Calculated properties

r2SCAN+rVV10 predicts that hexagonal Ba₃Sr₂As₃ [#193] has an electron density of states mass of 0.55 m_e, an effective density of conduction states at 300 K of 1e+19 per cm³, a distance to the next conduction band of its spin of 0.00 eV, a hole mass of 1.6 m_e and an effective density of valence states at 300 K of 1.1e+20 per cm³.
r2SCAN+rVV10 predicts that triclinic KRuBr₅ [#2] has an electron density of states mass of 13 m_e, an effective density of conduction states at 300 K of 1.2e+21 per cm³, a distance to the next conduction band of its spin of 0.06 eV, a hole mass of 16 m_e, a hole density of states mass of 8.4 m_e and an effective density of valence states at 300 K of 6.1e+20 per cm³.
r2SCAN+U predicts that monoclinic CaMn₂AsO₄ [#5] has an electron density of states mass of 1.4 m_e, an effective density of conduction states at 300 K of 4.2e+19 per cm³, a distance to the next conduction band of its spin of 0.28 eV, a hole mass of 1.4 m_e, a hole density of states mass of 1.4 m_e and an effective density of valence states at 300 K of 4e+19 per cm³.
r2SCAN+U gives Ba3NiO4 [R-3] an electron density of states mass of 18 m_e, an effective density of conduction states at 300 K of 1.9e+21 per cm³, a distance to the next conduction band of its spin of 0.00 eV, a hole mass of 2.4 m_e, a hole density of states mass of 4.5 m_e and an effective density of valence states at 300 K of 2.4e+20 per cm³.
r2SCAN+U gives orthorhombic CaCoO(AsO₄) [#19] an electron density of states mass of 13 m_e, an effective density of conduction states at 300 K of 1.1e+21 per cm³, a distance to the next conduction band of its spin of 0.00 eV, a hole mass of 3.8 m_e, a hole density of states mass of 3.6 m_e and an effective density of valence states at 300 K of 1.7e+20 per cm³.
r2SCAN+U+rVV10 predicts that monoclinic Rb₂NaCrI₆ [#12] has an electron density of states mass of 4.0 m_e, an effective density of conduction states at 300 K of 2e+20 per cm³, a distance to the next conduction band of its spin of 0.19 eV, a hole mass of 1.4 m_e, a hole density of states mass of 2.7 m_e and an effective density of valence states at 300 K of 1.1e+20 per cm³.
r2SCAN meta-GGA gives triclinic Li₄FeN₂ [#2] an electron density of states mass of 4.0 m_e, an effective density of conduction states at 300 K of 2e+20 per cm³, a distance to the next conduction band of its spin of 0.02 eV, a hole mass of 6.7 m_e, a hole density of states mass of 7.0 m_e and an effective density of valence states at 300 K of 4.7e+20 per cm³.
r2SCAN+rVV10 predicts that monoclinic Rb₈I₄Br₃ [#12] has an electron density of states mass of 0.80 m_e, an effective density of conduction states at 300 K of 1.8e+19 per cm³, a distance to the next conduction band of its spin of 0.91 eV, a hole mass of 3.7 m_e, a hole density of states mass of 3.7 m_e and an effective density of valence states at 300 K of 1.8e+20 per cm³.
r2SCAN+rVV10 predicts that monoclinic KTlOsCl₆ [#5] has an electron density of states mass of 8.1 m_e, an effective density of conduction states at 300 K of 5.8e+20 per cm³, a distance to the next conduction band of its spin of 0.04 eV, a hole mass of 6.3 m_e, a hole density of states mass of 7.4 m_e and an effective density of valence states at 300 K of 5.1e+20 per cm³.
r2SCAN meta-GGA predicts that rhombohedral FrPoF₆ [#166] has an electron density of states mass of 4.7 m_e, an effective density of conduction states at 300 K of 2.6e+20 per cm³, a hole mass of 21 m_e, a hole density of states mass of 17 m_e and an effective density of valence states at 300 K of 1.7e+21 per cm³.
r2SCAN meta-GGA predicts that SrF3 [Cmcm] has an electron density of states mass of 9.3 m_e, an effective density of conduction states at 300 K of 7.2e+20 per cm³, a distance to the next conduction band of its spin of 0.04 eV, a hole mass of 8.8 m_e, a hole density of states mass of 13 m_e and an effective density of valence states at 300 K of 1.1e+21 per cm³.
r2SCAN+rVV10 predicts that orthorhombic O [#69] has an electron density of states mass of 6.0 m_e, an effective density of conduction states at 300 K of 3.7e+20 per cm³, a distance to the next conduction band of its spin of 0.26 eV, a hole mass of 4.0 m_e, a hole density of states mass of 6.5 m_e and an effective density of valence states at 300 K of 4.2e+20 per cm³.
r2SCAN meta-GGA predicts that P3Te2O12 [R-3] has an electron density of states mass of 22 m_e, an effective density of conduction states at 300 K of 2.6e+21 per cm³, a hole density of states mass of 17 m_e, an effective density of valence states at 300 K of 1.8e+21 per cm³ and a distance to the next valence band of its spin of 0.00 eV.
r2SCAN+U predicts that MnCr3P6Te2O24 [P1] has an electron density of states mass of 8.7 m_e, an effective density of conduction states at 300 K of 6.4e+20 per cm³, a distance to the next conduction band of its spin of 0.71 eV, a distance to the conduction bottom of the other spin of 0.51 eV, a hole mass of 25 m_e and a hole density of states mass of 11 m_e.
r2SCAN+rVV10 gives rhombohedral PuCl₂F [#160] an electron density of states mass of 19 m_e, an effective density of conduction states at 300 K of 2.1e+21 per cm³, a distance to the conduction bottom of the other spin of 1.58 eV, a hole mass of 26 m_e, a hole density of states mass of 11 m_e and an effective density of valence states at 300 K of 9.6e+20 per cm³.
r2SCAN+U predicts that tetragonal Rb₂NaNiF₆ [#139] has an electron density of states mass of 5.0 m_e, an effective density of conduction states at 300 K of 2.8e+20 per cm³, a hole mass of 8.6 m_e, a hole density of states mass of 5.8 m_e and an effective density of valence states at 300 K of 3.5e+20 per cm³.
r2SCAN+rVV10 gives hexagonal Ba₅Bi₃ [#193] an electron density of states mass of 0.81 m_e, an effective density of conduction states at 300 K of 1.8e+19 per cm³, a distance to the next conduction band of its spin of 0.00 eV, a hole mass of 2.0 m_e, a hole density of states mass of 1.9 m_e and an effective density of valence states at 300 K of 6.6e+19 per cm³.
r2SCAN meta-GGA predicts that monoclinic SrTiOsO₆ [#5] has an electron density of states mass of 7.7 m_e, an effective density of conduction states at 300 K of 5.4e+20 per cm³, a distance to the next conduction band of its spin of 0.36 eV, a hole mass of 23 m_e, a hole density of states mass of 17 m_e and an effective density of valence states at 300 K of 1.8e+21 per cm³.
r2SCAN meta-GGA gives trigonal TlAgRhF₆ [#149] an electron density of states mass of 6.7 m_e, an effective density of conduction states at 300 K of 4.4e+20 per cm³, a distance to the conduction bottom of the other spin of 2.20 eV, a hole mass of 20 m_e and a hole density of states mass of 12 m_e.
r2SCAN meta-GGA gives triclinic Rb₆CrF₁₂ [#2] an electron density of states mass of 11 m_e, an effective density of conduction states at 300 K of 9.3e+20 per cm³, a distance to the next conduction band of its spin of 0.05 eV and a distance to the conduction bottom of the other spin of 1.38 eV.
r2SCAN+rVV10 predicts that triclinic AgTcO₄F [#2] has an electron density of states mass of 8.5 m_e, an effective density of conduction states at 300 K of 6.2e+20 per cm³, a distance to the next conduction band of its spin of 0.02 eV, a hole mass of 5.7 m_e, a hole density of states mass of 5.5 m_e and an effective density of valence states at 300 K of 3.3e+20 per cm³.
r2SCAN meta-GGA gives triclinic Rb₂KHg₃F₁₂ [#2] an electron density of states mass of 6.6 m_e, an effective density of conduction states at 300 K of 4.2e+20 per cm³, a distance to the next conduction band of its spin of 0.62 eV, a distance to the conduction bottom of the other spin of 0.47 eV, a hole mass of 15 m_e and a hole density of states mass of 9.4 m_e.
r2SCAN meta-GGA gives orthorhombic Sc₂RhPuO₈ [#65] an electron density of states mass of 8.8 m_e, an effective density of conduction states at 300 K of 6.6e+20 per cm³, a distance to the next conduction band of its spin of 0.20 eV, a hole mass of 6.1 m_e, a hole density of states mass of 6.6 m_e and an effective density of valence states at 300 K of 4.3e+20 per cm³.
r2SCAN meta-GGA gives trigonal CsRbBiF₆ [#163] an electron density of states mass of 10 m_e, an effective density of conduction states at 300 K of 8.4e+20 per cm³, a distance to the next conduction band of its spin of 0.00 eV, a hole density of states mass of 21 m_e and an effective density of valence states at 300 K of 2.4e+21 per cm³.